DFT results

At the DFT-r2SCAN level, SrAu5Zn in I-4m2 (at 10 GPa) shows a volume of 18.2 Å³/atom.